LiGeP [P63mc] was studied in PET-MAD-S 1.6 (machine-learned potential), where its E_form equals -0.37 eV atom⁻¹. Within EAM (force field), AuCu5 [Pmmn] (-0.75% uniaxial strain along [001]) is found to have an energy relative to the unstrained structure of 0.338 meV/atom and a uniaxial stress (tension positive) of -1.162 GPa.